Relaxed structures from a DFT study of these cases:
- B on C's site with added H near the interface of SiO2 on 4H-SiC(11-20)
- B on C's site near the interface of SiO2 on 4H-SiC(11-20)

They can include metastable forms and reference structures, such as a clean host or a free molecule. Learned potentials proposed many of the starting structures, and made any amorphous part.

A periodic cell (BC79H5O57Si106), relaxed in r2SCAN:
248
Lattice="10.6618 0 0 0 10.0772 0 0.455 0.5969 26.1351" pbc="T T T"
C 8.109 2.126 0.509
Si 2.818 0.17 0.606
C 2.832 2.091 0.574
C 4.566 7.091 0.638
C 6.43 9.534 0.623
Si 8.131 0.227 0.709
Si 4.582 5.2 0.697
C 10.065 7.235 0.731
Si 6.358 7.638 0.654
C 1.1 9.527 0.742
Si 1.03 2.649 0.765
Si 6.338 2.741 0.756
C 0.947 4.545 0.764
C 6.349 4.612 0.799
Si 9.935 5.366 0.768
Si 1.19 7.683 0.874
Si 9.035 2.745 2.124
Si 0.143 0.187 2.211
Si 5.465 0.165 2.158
C 5.476 2.053 2.245
Si 3.712 2.684 2.172
C 3.701 4.568 2.222
C 7.288 7.123 2.208
Si 3.737 7.727 2.234
Si 9.064 7.786 2.223
C 3.692 9.632 2.174
C 9.033 9.673 2.215
C 0.133 2.071 2.255
C 9.043 4.636 2.251
Si 1.928 5.178 2.274
Si 7.264 5.239 2.293
C 2.001 7.048 2.355
Si 2.821 0.184 3.727
Si 8.149 0.211 3.745
C 2.812 2.077 3.725
C 8.152 2.104 3.706
C 1.049 9.625 3.745
C 6.379 9.632 3.711
Si 1.031 2.697 3.784
Si 6.37 2.699 3.77
C 1.037 4.579 3.804
C 6.369 4.589 3.798
Si 4.597 5.216 3.767
Si 9.93 5.229 3.791
C 4.633 7.115 3.755
C 9.936 7.13 3.767
Si 1.057 7.736 3.809
Si 6.4 7.748 3.752
Si 0.158 0.185 5.292
Si 5.489 0.184 5.268
C 0.151 2.076 5.314
C 5.486 2.078 5.301
Si 3.708 2.703 5.278
Si 9.04 2.711 5.279
C 3.711 4.593 5.304
C 9.041 4.597 5.316
Si 1.936 5.221 5.326
Si 7.265 5.225 5.323
C 1.946 7.116 5.331
C 7.277 7.121 5.293
Si 3.723 7.742 5.29
Si 9.048 7.75 5.301
C 3.714 9.631 5.26
C 9.04 9.642 5.28
Si 2.83 0.187 6.801
Si 8.157 0.19 6.821
C 2.823 2.083 6.817
C 8.153 2.084 6.823
Si 6.376 2.706 6.841
Si 4.604 5.228 6.845
Si 9.935 5.227 6.849
C 4.611 7.121 6.822
C 9.94 7.123 6.834
Si 6.384 7.746 6.828
C 1.051 9.634 6.827
C 6.383 9.634 6.806
Si 1.045 2.705 6.851
C 1.048 4.593 6.86
C 6.378 4.594 6.854
Si 1.056 7.746 6.856
C 3.722 9.637 8.32
Si 5.497 10.265 8.348
C 0.157 2.084 8.393
C 5.49 2.084 8.38
Si 3.713 2.717 8.36
Si 9.044 2.707 8.372
C 3.719 4.601 8.387
C 9.046 4.595 8.38
Si 1.942 5.227 8.397
Si 7.27 5.227 8.388
C 1.948 7.122 8.387
C 7.275 7.121 8.365
Si 3.725 7.746 8.361
Si 9.049 7.746 8.367
C 9.05 9.635 8.353
Si 0.162 10.267 8.37
Si 2.831 10.292 9.839
C 2.822 2.107 9.886
C 8.157 2.08 9.913
Si 1.047 2.712 9.939
Si 6.38 2.709 9.924
C 1.052 4.597 9.938
C 6.385 4.595 9.93
Si 4.608 5.23 9.94
Si 9.94 5.228 9.912
C 4.619 7.116 9.887
C 9.947 7.12 9.893
Si 1.057 7.747 9.92
Si 6.392 7.742 9.906
C 1.063 9.641 9.899
C 6.399 9.633 9.88
Si 8.174 10.262 9.895
C 3.721 9.662 11.305
Si 3.712 2.705 11.442
C 9.054 4.589 11.447
C 7.312 7.116 11.434
Si 9.083 7.742 11.432
Si 3.712 7.783 11.401
C 9.091 9.632 11.418
Si 5.506 10.269 11.407
C 5.486 2.089 11.466
C 10.815 2.078 11.506
Si 9.044 2.707 11.451
C 3.73 4.612 11.503
Si 1.958 5.229 11.475
Si 7.269 5.227 11.468
C 1.935 7.119 11.451
Si 10.855 10.255 11.455
C 2.788 1.972 12.907
C 6.488 9.686 12.905
Si 2.865 10.139 12.879
Si 8.207 10.264 12.943
C 8.132 2.083 12.988
Si 6.349 2.704 13.03
C 1.108 4.59 13.042
C 6.362 4.617 13.034
Si 9.976 5.214 12.961
C 9.981 7.096 12.968
Si 1.102 7.716 13.027
Si 6.445 7.809 12.952
C 1.077 9.592 13.007
Si 1.066 2.689 13.06
Si 4.553 5.289 13.123
B 4.56 7.413 13.116
C 4.028 9.173 14.016
Si 3.582 2.525 14.44
Si 9.021 2.718 14.446
C 9.079 9.547 14.442
Si 5.548 10.137 14.434
C 5.361 1.968 14.54
C 9.06 4.599 14.484
Si 7.305 5.282 14.499
C 7.34 7.147 14.512
Si 9.087 7.69 14.481
Si 10.799 10.183 14.531
C 10.767 2.005 14.608
C 3.714 4.426 14.64
Si 1.987 5.248 14.612
C 1.922 7.12 14.655
Si 3.495 7.967 15.138
H 8.586 9.938 15.34
H 2.899 1.949 15.623
O 0.965 4.926 15.843
O 9.803 6.913 15.81
O 6.244 9.442 15.782
O 5.489 2.598 15.88
O 6.433 4.955 15.853
Si 10.037 5.269 15.922
O 0.641 9.451 15.917
O 8.475 2.312 15.963
O 0.362 2.373 16.034
Si 5.004 4.188 15.997
O 4.889 7.206 16.033
Si 6.522 7.848 15.977
Si 1.359 8.028 16.245
O 2.911 8.5 16.579
Si 9.698 2.767 16.959
H 4.572 7.115 16.951
O 9.593 4.394 17.229
O 4.37 4.586 17.431
O 7.131 7.496 17.433
O 0.965 7.259 17.624
O 9.687 2.038 18.372
Si 4.451 4.282 19.014
Si 7.098 8.102 18.958
O 5.604 8.74 19.008
Si 1.399 7.692 19.124
O 8.403 9.058 19.093
O 2.991 7.991 19.225
O 3.935 2.803 19.317
O 5.998 4.409 19.44
O 0.45 8.961 19.457
O 3.694 10.392 19.556
O 3.549 5.345 19.813
Si 4.194 8.902 19.794
Si 9.276 2.165 19.928
O 7.72 2.532 20.07
Si 9.669 9.296 20.102
Si 3.26 1.678 20.237
O 1.181 6.466 20.162
O 7.229 7.078 20.187
O 1.662 1.897 20.271
O 9.582 0.741 20.592
O 10.165 3.232 20.748
Si 6.813 3.719 20.659
Si 2.378 5.649 20.896
Si 0.966 2.895 21.34
O 7.714 4.847 21.36
O 9.592 8.415 21.432
O 4.446 8.567 21.352
O 1.788 4.275 21.467
Si 7.172 6.335 21.628
O 5.768 3.206 21.749
O 3.701 1.698 21.788
O 3.017 6.492 22.121
O 5.64 6.352 22.152
Si 4.375 7.33 22.396
Si 4.964 2.165 22.664
O 0.977 2.218 22.82
O 8.085 6.956 22.804
Si 8.932 8.33 22.889
O 5.876 0.894 22.993
O 7.929 9.542 23.197
Si 7.163 0.669 23.944
O 8.055 2.027 23.914
O 4.427 7.916 23.893
O 4.508 2.88 24.023
O 10.039 3.757 24.035
O 10.126 8.275 23.98
Si 0.849 3.103 24.171
O 2.212 3.999 24.33
O 7.599 4.566 24.426
Si 8.639 3.3 24.736
Si 3.634 3.667 25.114
Si 3.976 8.366 25.369
Si 10.313 8.993 25.41
O 6.463 10.505 25.407
O 4.324 5.097 25.509
Si 7.784 5.804 25.492
O 7.469 7.431 25.459
O 0.982 9.964 25.513
O 3.878 10.004 25.46
O 9.161 10.13 25.52
O 0.752 2.451 25.652
H 6.019 2.908 25.726
O 9.395 5.661 25.661
O 2.489 7.753 25.688
H 1.929 5.536 26.027

A periodic cell (BC79H5O57Si106), relaxed in r2SCAN:
248
Lattice="10.6618 0 0 0 10.0772 0 0.455 0.5969 26.1351" pbc="T T T"
C 8.112 2.13 0.51
Si 2.819 0.176 0.606
C 2.834 2.096 0.575
C 4.567 7.097 0.634
C 6.432 9.538 0.623
Si 8.133 0.23 0.709
Si 4.583 5.205 0.696
C 10.067 7.239 0.73
Si 6.36 7.642 0.654
C 1.101 9.532 0.742
Si 1.032 2.654 0.766
Si 6.341 2.745 0.757
C 0.95 4.55 0.764
C 6.351 4.617 0.799
Si 9.937 5.37 0.768
Si 1.192 7.687 0.874
Si 9.037 2.75 2.125
Si 0.145 0.192 2.212
Si 5.466 0.17 2.157
C 5.478 2.058 2.245
Si 3.714 2.689 2.173
C 3.703 4.573 2.221
C 7.289 7.127 2.208
Si 3.738 7.732 2.231
Si 9.066 7.79 2.223
C 3.693 9.636 2.174
C 9.035 9.678 2.216
C 0.135 2.076 2.256
C 9.044 4.64 2.252
Si 1.93 5.183 2.274
Si 7.266 5.244 2.293
C 2.003 7.053 2.355
Si 2.822 0.189 3.727
Si 8.15 0.216 3.746
C 2.814 2.082 3.725
C 8.153 2.109 3.707
C 1.05 9.63 3.746
C 6.38 9.637 3.711
Si 1.033 2.703 3.785
Si 6.371 2.704 3.77
C 1.038 4.584 3.804
C 6.37 4.593 3.798
Si 4.599 5.221 3.766
Si 9.931 5.234 3.792
C 4.634 7.12 3.753
C 9.938 7.135 3.768
Si 1.058 7.741 3.81
Si 6.401 7.753 3.752
Si 0.159 0.19 5.293
Si 5.49 0.189 5.268
C 0.152 2.082 5.315
C 5.488 2.083 5.301
Si 3.709 2.708 5.278
Si 9.041 2.716 5.28
C 3.712 4.598 5.304
C 9.042 4.602 5.317
Si 1.937 5.226 5.327
Si 7.266 5.23 5.323
C 1.947 7.122 5.332
C 7.278 7.126 5.293
Si 3.724 7.747 5.288
Si 9.049 7.756 5.302
C 3.715 9.636 5.26
C 9.041 9.647 5.281
Si 2.83 0.193 6.801
Si 8.158 0.196 6.822
C 2.824 2.089 6.817
C 8.154 2.09 6.824
Si 6.376 2.711 6.841
Si 4.605 5.234 6.845
C 4.612 7.126 6.818
C 9.941 7.129 6.837
Si 6.385 7.75 6.828
C 1.052 9.64 6.829
C 6.384 9.639 6.807
Si 1.046 2.711 6.852
C 1.049 4.599 6.862
C 6.379 4.599 6.854
Si 9.936 5.233 6.85
Si 1.057 7.751 6.858
Si 5.497 0.193 8.348
C 3.722 9.643 8.321
Si 0.162 0.195 8.372
C 0.157 2.09 8.395
C 5.491 2.089 8.379
Si 3.713 2.723 8.36
Si 9.044 2.713 8.373
C 3.72 4.606 8.386
C 9.047 4.601 8.382
Si 1.943 5.233 8.4
Si 7.271 5.233 8.388
C 1.948 7.128 8.39
C 7.277 7.126 8.365
Si 3.726 7.751 8.357
Si 9.051 7.752 8.37
C 9.051 9.64 8.355
Si 2.828 10.3 9.838
C 2.82 2.115 9.885
C 8.158 2.086 9.914
Si 1.047 2.721 9.941
Si 6.38 2.714 9.922
C 1.053 4.604 9.942
C 6.386 4.6 9.93
Si 4.607 5.235 9.94
Si 9.941 5.235 9.915
C 4.62 7.12 9.877
C 9.947 7.127 9.898
Si 6.393 7.744 9.906
Si 1.057 7.753 9.927
C 1.062 9.648 9.902
C 6.4 9.636 9.882
Si 8.177 10.267 9.896
C 3.714 9.672 11.305
Si 3.708 2.711 11.441
C 7.319 7.12 11.434
Si 9.091 7.746 11.443
Si 3.71 7.792 11.385
C 9.092 9.637 11.421
Si 5.498 10.273 11.398
C 5.484 2.091 11.462
C 10.816 2.086 11.509
Si 9.046 2.715 11.451
C 3.729 4.616 11.503
C 9.057 4.596 11.452
Si 1.959 5.239 11.482
Si 7.271 5.23 11.468
C 1.932 7.129 11.46
Si 10.857 10.261 11.46
C 2.787 1.973 12.91
Si 6.439 7.801 12.944
C 6.495 9.683 12.905
Si 2.861 10.131 12.891
Si 8.21 10.273 12.942
C 8.129 2.088 12.988
Si 6.349 2.712 13.017
C 6.357 4.618 13.033
Si 9.979 5.223 12.97
C 9.984 7.106 12.989
C 1.072 9.598 13.018
Si 1.066 2.701 13.063
C 1.113 4.604 13.053
Si 4.546 5.31 13.121
B 4.556 7.431 13.083
Si 1.116 7.721 13.059
C 4.029 9.113 13.998
Si 5.489 10.152 14.348
Si 3.572 2.544 14.437
Si 9.017 2.725 14.446
C 9.064 9.555 14.442
C 5.356 1.977 14.528
C 9.056 4.603 14.488
Si 7.305 5.284 14.488
C 7.325 7.157 14.513
Si 9.074 7.697 14.503
Si 10.784 10.194 14.531
C 10.762 2.015 14.606
C 3.714 4.434 14.642
Si 1.991 5.275 14.636
C 1.952 7.145 14.694
Si 3.55 7.968 15.243
H 8.582 9.952 15.342
H 2.911 1.955 15.627
O 0.954 4.934 15.85
O 9.767 6.912 15.832
O 6.225 9.442 15.842
O 5.515 2.609 15.859
O 6.431 4.988 15.861
Si 10.03 5.278 15.931
O 0.585 9.473 15.93
O 8.473 2.309 15.964
O 0.359 2.38 16.032
Si 4.997 4.209 15.998
O 4.839 7.19 15.954
Si 6.389 7.612 16.007
Si 1.388 8.096 16.255
O 2.897 8.668 16.578
H 6.01 9.915 16.664
Si 9.698 2.769 16.959
O 9.584 4.392 17.233
O 4.357 4.515 17.436
O 7.1 7.444 17.445
O 0.998 7.288 17.611
O 9.683 2.03 18.367
Si 4.457 4.268 19.019
Si 7.098 8.073 18.96
O 5.655 8.837 18.978
Si 1.435 7.696 19.115
O 8.438 8.985 19.064
O 3.026 7.981 19.226
O 3.965 2.784 19.348
O 6.007 4.409 19.438
O 0.483 8.961 19.47
O 3.692 10.38 19.576
O 3.555 5.321 19.826
Si 4.229 8.896 19.776
Si 9.272 2.147 19.925
O 7.717 2.525 20.065
O 1.194 6.463 20.14
Si 9.686 9.267 20.09
O 7.166 7.085 20.217
Si 3.266 1.669 20.258
O 1.67 1.901 20.278
O 9.559 0.712 20.57
Si 6.816 3.716 20.657
O 10.159 3.208 20.752
Si 2.379 5.647 20.892
Si 0.965 2.894 21.345
O 4.52 8.527 21.321
O 7.718 4.844 21.359
O 9.594 8.394 21.425
O 1.77 4.284 21.474
O 5.771 3.2 21.747
Si 7.159 6.322 21.651
O 3.7 1.688 21.811
O 3.015 6.503 22.112
O 5.638 6.312 22.204
Si 4.385 7.319 22.394
Si 4.97 2.164 22.671
O 0.979 2.216 22.824
O 8.085 6.954 22.812
Si 8.937 8.326 22.886
O 5.885 0.894 22.995
O 7.94 9.544 23.191
Si 7.173 0.668 23.944
O 8.063 2.029 23.915
O 4.416 7.936 23.88
O 4.519 2.885 24.028
O 10.044 3.761 24.036
O 10.13 8.277 23.977
Si 0.853 3.105 24.173
O 2.218 3.999 24.329
O 7.602 4.568 24.426
Si 8.644 3.303 24.736
Si 3.639 3.67 25.114
Si 3.976 8.374 25.363
Si 10.315 8.996 25.408
O 6.469 10.505 25.404
O 4.325 5.102 25.509
Si 7.787 5.808 25.492
O 7.472 7.435 25.459
O 0.983 9.969 25.513
O 3.88 10.012 25.46
O 9.162 10.132 25.519
O 0.754 2.455 25.654
H 6.023 2.91 25.727
O 9.397 5.664 25.662
O 2.49 7.759 25.687
H 1.931 5.54 26.027

A periodic cell (BC79H5O57Si106, charge +2), relaxed in HSE06:
248
Lattice="10.6618 0 0 0 10.0772 0 0.455 0.5969 26.1351" pbc="T T T"
C 8.092 2.104 0.525
Si 2.804 0.155 0.618
C 2.83 2.073 0.568
C 4.553 7.073 0.639
C 6.414 9.513 0.644
Si 8.114 0.206 0.73
Si 4.569 5.183 0.706
C 10.058 7.215 0.739
Si 6.348 7.613 0.663
C 1.087 9.509 0.747
Si 1.026 2.63 0.764
Si 6.324 2.722 0.769
C 0.939 4.524 0.765
C 6.334 4.592 0.818
Si 9.926 5.345 0.775
Si 1.184 7.664 0.878
Si 9.024 2.72 2.124
Si 5.454 0.137 2.171
Si 0.134 0.165 2.213
Si 3.703 2.66 2.168
C 3.691 4.543 2.227
C 7.28 7.098 2.216
Si 3.727 7.705 2.231
Si 9.055 7.763 2.226
C 3.682 9.608 2.183
C 9.025 9.649 2.227
C 0.124 2.048 2.254
C 5.463 2.025 2.255
C 9.033 4.61 2.257
Si 1.919 5.152 2.27
Si 7.257 5.216 2.3
C 1.995 7.021 2.354
Si 2.809 0.158 3.724
Si 8.137 0.185 3.746
C 2.802 2.05 3.724
C 8.142 2.077 3.708
C 1.039 9.598 3.746
C 6.369 9.604 3.722
Si 1.022 2.67 3.775
Si 6.361 2.671 3.768
C 1.027 4.55 3.8
C 6.359 4.56 3.804
Si 4.59 5.189 3.761
Si 9.922 5.201 3.786
C 4.626 7.088 3.754
C 9.928 7.101 3.768
Si 1.046 7.709 3.795
Si 6.39 7.721 3.751
Si 0.146 0.156 5.278
Si 5.478 0.154 5.263
C 0.141 2.045 5.307
C 5.476 2.046 5.304
Si 3.7 2.673 5.265
Si 9.031 2.68 5.267
C 3.703 4.562 5.301
C 9.032 4.565 5.313
Si 1.93 5.191 5.306
Si 7.259 5.194 5.315
C 1.938 7.085 5.313
C 7.268 7.089 5.297
Si 3.712 7.713 5.275
Si 9.036 7.72 5.29
C 3.704 9.601 5.262
C 9.03 9.61 5.282
Si 2.818 0.156 6.788
Si 8.144 0.157 6.807
C 8.144 2.049 6.819
C 2.816 2.051 6.813
Si 1.038 2.672 6.827
Si 6.369 2.672 6.829
C 1.042 4.557 6.843
Si 4.601 5.196 6.826
Si 9.931 5.192 6.829
C 4.601 7.088 6.815
C 9.93 7.088 6.827
Si 1.044 7.713 6.815
Si 6.372 7.713 6.817
C 1.041 9.602 6.817
C 6.372 9.6 6.809
C 6.372 4.56 6.853
Si 3.711 2.684 8.338
C 1.934 7.084 8.338
Si 3.71 7.713 8.332
Si 9.027 7.709 8.34
C 3.709 9.604 8.323
C 9.037 9.597 8.346
Si 0.147 10.234 8.341
Si 5.486 10.229 8.336
C 0.149 2.046 8.376
C 5.485 2.046 8.38
Si 9.039 2.668 8.35
C 3.72 4.569 8.379
C 9.043 4.554 8.369
Si 1.94 5.191 8.356
Si 7.27 5.188 8.368
C 7.261 7.081 8.366
Si 1.018 7.711 9.826
Si 2.813 10.264 9.822
C 8.156 2.036 9.909
C 2.82 2.078 9.877
Si 1.042 2.667 9.902
Si 6.382 2.663 9.907
C 1.055 4.549 9.903
C 6.394 4.551 9.926
Si 4.625 5.198 9.903
Si 9.942 5.182 9.879
C 4.616 7.084 9.879
C 9.908 7.075 9.879
Si 6.382 7.705 9.893
C 1.045 9.602 9.878
C 6.388 9.592 9.882
Si 8.162 10.219 9.872
C 1.909 7.073 11.298
Si 3.648 7.778 11.314
C 3.701 9.643 11.31
Si 3.723 2.644 11.419
Si 9.051 2.651 11.43
C 9.075 4.541 11.436
Si 1.967 5.185 11.404
Si 7.294 5.164 11.445
Si 9.065 7.697 11.418
C 9.066 9.579 11.415
Si 5.486 10.218 11.393
Si 10.841 10.2 11.424
C 5.5 2.038 11.469
C 10.817 2.017 11.479
C 3.759 4.586 11.486
C 7.252 7.057 11.48
C 2.804 1.932 12.896
Si 10.019 5.17 12.915
Si 1.206 7.664 12.885
C 6.405 9.574 12.922
Si 2.865 10.111 12.898
Si 8.161 10.198 12.919
C 8.148 2.023 13
Si 1.081 2.626 12.997
Si 6.375 2.622 13.028
C 1.133 4.512 12.977
C 6.447 4.542 13.038
C 10.041 7.053 12.962
Si 6.356 7.688 13.011
C 1.087 9.535 12.998
Si 4.658 5.059 13.074
B 4.132 7.467 13.213
C 2.659 6.897 13.966
C 3.944 9.191 14.162
Si 3.642 2.436 14.418
Si 9.067 2.687 14.444
Si 2.198 5.174 14.386
Si 9.063 7.709 14.376
C 9.072 9.532 14.42
C 5.419 1.909 14.548
C 9.142 4.608 14.484
Si 7.346 5.238 14.534
Si 5.533 10.095 14.481
Si 10.797 10.159 14.484
C 10.813 1.983 14.574
C 3.836 4.309 14.587
C 7.328 7.103 14.567
Si 3.506 7.847 15.255
H 8.551 9.891 15.316
H 2.959 1.907 15.622
O 1.188 5.253 15.693
Si 10.24 5.233 15.833
O 10.108 7.033 15.784
O 6.28 9.427 15.791
O 0.469 2.471 15.928
O 5.558 2.535 15.859
O 6.466 4.907 15.87
O 0.602 9.428 15.929
O 8.587 2.35 15.992
Si 5.051 4.113 16.015
Si 6.384 7.808 16.049
O 4.813 7.301 16.083
Si 0.682 7.965 16.549
O 2.39 7.807 16.564
Si 9.842 2.793 16.943
O 9.865 4.437 17.183
O 4.329 4.483 17.395
O 7.134 7.51 17.451
H 2.753 7.905 17.539
O 0.483 7.454 18.032
O 9.826 2.082 18.355
Si 4.326 4.358 19.007
Si 7.09 8.12 18.97
O 2.841 8.19 18.969
O 5.572 8.732 19.047
O 8.389 9.102 19.076
O 3.848 2.886 19.38
Si 1.251 7.935 19.406
O 5.83 4.588 19.512
O 3.706 10.458 19.565
O 7.701 2.8 19.745
O 3.341 5.451 19.681
O 0.426 9.273 19.701
Si 4.14 8.944 19.755
Si 9.216 2.302 19.853
O 7.285 7.117 20.193
Si 9.535 9.462 20.19
Si 3.22 1.724 20.282
O 1.619 1.903 20.296
O 1.227 6.762 20.477
O 9.288 0.897 20.61
Si 6.754 3.8 20.583
O 10.126 3.298 20.718
Si 2.356 5.685 20.962
Si 0.905 2.919 21.338
O 4.163 8.467 21.276
O 1.704 4.312 21.409
O 7.664 4.867 21.352
O 9.491 8.548 21.478
Si 7.207 6.373 21.633
O 5.835 3.073 21.654
O 3.677 1.725 21.818
O 5.686 6.479 22.141
O 3.117 6.301 22.23
Si 4.352 7.319 22.422
Si 4.974 2.169 22.663
O 0.931 2.246 22.806
O 8.151 6.927 22.808
O 5.827 0.876 23.046
Si 8.898 8.346 22.954
O 7.841 9.493 23.287
O 8.024 2.004 23.942
O 4.396 7.97 23.877
Si 7.116 0.662 23.999
O 4.544 2.967 23.978
O 10.128 8.296 23.991
O 10.012 3.734 24.058
Si 0.826 3.096 24.185
O 2.202 3.969 24.328
O 7.582 4.543 24.452
Si 8.617 3.276 24.761
Si 3.633 3.664 25.105
Si 3.958 8.365 25.378
Si 10.306 8.989 25.434
O 4.301 5.094 25.523
Si 7.775 5.777 25.515
O 7.457 7.4 25.474
O 0.972 9.955 25.542
O 3.864 9.995 25.475
O 9.146 10.113 25.544
O 6.438 10.517 25.464
O 0.744 2.434 25.656
H 5.996 2.903 25.739
O 9.383 5.636 25.677
O 2.477 7.743 25.688
H 1.918 5.518 26.029

A periodic cell (BC79H5O57Si106, charge +2), relaxed in HSE06:
248
Lattice="10.6618 0 0 0 10.0772 0 0.455 0.5969 26.1351" pbc="T T T"
C 8.094 2.103 0.527
Si 2.807 0.153 0.617
C 2.837 2.073 0.562
C 4.557 7.073 0.65
Si 8.114 0.206 0.734
Si 4.573 5.185 0.712
C 10.059 7.213 0.739
Si 6.35 7.613 0.669
C 1.089 9.507 0.747
C 6.413 9.514 0.652
Si 1.031 2.627 0.757
Si 6.326 2.722 0.771
C 0.941 4.522 0.766
C 6.337 4.591 0.821
Si 9.929 5.343 0.775
Si 1.185 7.661 0.878
Si 9.027 2.718 2.123
Si 5.456 0.134 2.177
Si 0.135 0.162 2.212
Si 3.706 2.657 2.167
C 3.693 4.54 2.231
C 7.283 7.097 2.221
Si 3.728 7.703 2.235
Si 9.057 7.76 2.227
C 3.683 9.607 2.186
C 9.027 9.646 2.231
C 0.128 2.045 2.25
C 5.466 2.022 2.257
C 9.035 4.608 2.258
Si 1.922 5.149 2.269
Si 7.259 5.214 2.302
C 1.997 7.018 2.355
Si 2.81 0.154 3.725
Si 8.139 0.181 3.749
C 2.803 2.046 3.724
C 8.144 2.073 3.709
C 1.041 9.594 3.747
C 6.371 9.6 3.728
Si 1.024 2.666 3.772
Si 6.364 2.668 3.769
C 1.028 4.546 3.8
C 6.361 4.556 3.806
Si 4.592 5.185 3.762
Si 9.924 5.197 3.785
C 4.628 7.084 3.758
C 9.93 7.098 3.77
Si 1.048 7.705 3.795
Si 6.392 7.717 3.754
Si 5.479 0.149 5.266
Si 0.148 0.151 5.278
C 0.143 2.039 5.306
C 5.478 2.042 5.306
Si 3.702 2.668 5.265
Si 9.033 2.674 5.267
C 3.705 4.557 5.303
C 9.034 4.56 5.314
Si 1.932 5.186 5.305
Si 7.261 5.189 5.316
C 1.94 7.08 5.313
C 7.271 7.084 5.3
Si 3.714 7.707 5.276
Si 9.038 7.715 5.29
C 3.706 9.596 5.265
C 9.032 9.605 5.285
C 2.817 2.045 6.815
C 8.145 2.043 6.821
Si 1.04 2.665 6.826
Si 6.371 2.665 6.83
C 1.044 4.551 6.842
Si 4.603 5.19 6.826
Si 9.933 5.186 6.828
C 4.604 7.082 6.816
C 9.932 7.081 6.828
Si 1.046 7.707 6.813
Si 6.374 7.706 6.818
C 1.042 9.595 6.819
C 6.374 9.593 6.813
Si 2.819 10.227 6.79
Si 8.146 10.228 6.808
C 6.374 4.553 6.854
Si 3.712 2.676 8.339
C 1.937 7.076 8.335
Si 3.712 7.706 8.331
Si 9.03 7.701 8.34
C 3.711 9.596 8.326
C 9.039 9.589 8.349
Si 0.148 10.226 8.342
Si 5.487 10.221 8.339
C 0.151 2.038 8.376
C 5.486 2.039 8.383
Si 9.04 2.66 8.35
C 9.045 4.546 8.369
C 3.722 4.561 8.38
Si 1.942 5.183 8.353
Si 7.273 5.18 8.368
C 7.264 7.074 8.368
Si 1.022 7.703 9.821
Si 2.813 10.254 9.825
C 8.157 2.027 9.91
C 2.821 2.068 9.879
Si 1.042 2.657 9.901
Si 6.384 2.654 9.908
C 1.057 4.539 9.9
C 6.396 4.542 9.925
Si 4.628 5.189 9.902
Si 9.944 5.173 9.877
C 4.622 7.074 9.876
C 9.911 7.066 9.88
Si 6.386 7.697 9.892
C 1.045 9.593 9.882
C 6.389 9.583 9.887
Si 8.164 10.21 9.873
C 1.919 7.064 11.286
Si 3.66 7.767 11.31
C 3.702 9.631 11.313
Si 3.724 2.633 11.42
Si 9.052 2.641 11.431
C 9.076 4.53 11.434
Si 1.97 5.174 11.397
Si 7.295 5.154 11.443
Si 9.068 7.687 11.418
C 9.065 9.569 11.418
Si 5.486 10.21 11.395
Si 10.841 10.186 11.432
C 5.501 2.029 11.475
C 10.817 2.003 11.478
C 3.761 4.575 11.486
C 7.256 7.047 11.483
C 2.807 1.915 12.899
Si 10.022 5.158 12.912
Si 1.209 7.646 12.871
C 6.402 9.566 12.93
Si 2.865 10.094 12.899
Si 8.16 10.189 12.921
C 8.147 2.016 13.005
Si 1.079 2.613 12.992
Si 6.376 2.611 13.035
C 1.134 4.495 12.963
C 6.446 4.533 13.037
C 10.047 7.041 12.958
Si 6.351 7.68 13.005
C 1.089 9.518 13.016
Si 4.653 5.047 13.076
B 4.158 7.453 13.216
C 2.694 6.848 13.905
C 3.951 9.15 14.165
Si 3.635 2.417 14.424
Si 9.071 2.686 14.446
Si 2.193 5.151 14.371
Si 9.093 7.698 14.39
C 9.065 9.523 14.414
C 9.144 4.608 14.484
Si 7.357 5.227 14.52
Si 5.52 10.077 14.484
Si 10.788 10.16 14.507
C 5.416 1.892 14.565
C 10.813 1.984 14.566
C 3.835 4.287 14.59
C 7.338 7.095 14.565
Si 3.329 7.871 15.238
H 8.557 9.883 15.316
H 2.955 1.886 15.628
O 1.185 5.228 15.666
Si 10.244 5.256 15.834
O 10.104 7.045 15.782
O 6.239 9.389 15.809
O 0.48 2.476 15.914
O 5.554 2.518 15.885
O 6.456 4.911 15.852
O 8.598 2.353 15.996
Si 5.056 4.093 16.007
O 0.517 9.497 15.986
O 4.773 7.269 16.128
Si 6.469 7.806 16.052
O 2.284 7.782 16.448
Si 0.697 8.019 16.583
H 4.576 6.577 16.793
Si 9.862 2.8 16.939
O 9.871 4.444 17.175
O 4.382 4.651 17.373
O 7.116 7.465 17.475
O 0.434 7.507 18.052
O 9.866 2.086 18.348
Si 4.332 4.412 19.002
Si 7.061 8.126 18.999
O 5.54 8.702 19.01
O 8.358 9.104 19.072
O 2.825 8.248 19.159
O 3.84 2.926 19.276
Si 1.249 7.961 19.41
O 5.837 4.606 19.511
O 3.818 10.519 19.581
O 7.743 2.858 19.69
O 3.345 5.489 19.673
O 0.398 9.288 19.738
Si 9.243 2.317 19.84
Si 4.141 8.975 19.797
Si 3.256 1.775 20.24
O 7.249 7.134 20.226
Si 9.508 9.471 20.191
O 1.652 1.929 20.267
O 1.148 6.727 20.431
O 9.246 0.912 20.595
Si 6.79 3.819 20.562
O 10.157 3.301 20.713
Si 2.327 5.731 20.936
Si 0.944 2.937 21.325
O 7.689 4.885 21.343
O 4.325 8.556 21.334
O 1.745 4.33 21.41
O 9.423 8.567 21.485
O 5.905 3.058 21.635
Si 7.189 6.371 21.658
O 3.688 1.843 21.783
O 3.083 6.414 22.175
O 5.663 6.423 22.164
Si 4.373 7.349 22.421
Si 4.993 2.211 22.648
O 0.954 2.257 22.792
O 8.123 6.932 22.837
Si 8.866 8.355 22.968
O 5.794 0.896 23.064
O 7.802 9.491 23.318
O 8.011 2.003 23.947
O 4.419 7.947 23.9
Si 7.086 0.673 24.009
O 4.568 3.021 23.961
O 10.111 8.306 23.988
O 10.013 3.721 24.053
Si 0.833 3.095 24.176
O 2.205 3.976 24.33
O 7.584 4.542 24.454
Si 8.617 3.272 24.759
Si 3.639 3.676 25.1
Si 3.963 8.357 25.385
Si 10.305 8.989 25.433
O 4.297 5.106 25.533
Si 7.778 5.776 25.516
O 7.462 7.4 25.484
O 0.975 9.949 25.541
O 3.865 9.988 25.478
O 6.426 10.533 25.483
O 0.752 2.431 25.648
O 9.15 10.117 25.552
H 5.994 2.909 25.742
O 9.387 5.631 25.677
O 2.48 7.737 25.693
H 1.92 5.518 26.03
